First-principles data

According to r2SCAN+U shifted to the HSE06 gap, Cr4GaLiO8 (F-43m, #216) has an onset of direct absorption at 10 per μm of 5.08 eV, a direct absorption at 589 nm of 0.00 per μm and an efficiency of an ideal solar cell 0.5 μm thick by direct absorption of 0.0 %.
According to r2SCAN shifted to the HSE06 gap, PuB3H12 (Fm-3c, #226) has an onset of direct absorption at 10 per μm of 3.51 eV, a direct absorption at 589 nm of 0.00 per μm and an efficiency of an ideal solar cell 0.5 μm thick by direct absorption of 0.9 %.
According to r2SCAN shifted to the HSE06 gap, IrSr2BaO5 (Immm, #71) has an onset of direct absorption at 10 per μm of 1.44 eV and an efficiency of an ideal solar cell 0.5 μm thick by direct absorption of 27.0 %.
At the r2SCAN+U+rVV10 shifted to the HSE06 gap level, K6NiBr8 (Fm-3m) shows an onset of direct absorption at 10 per μm of 4.38 eV, a direct absorption at 589 nm of 0.00 per μm and an efficiency of an ideal solar cell 0.5 μm thick by direct absorption of 0.0 %.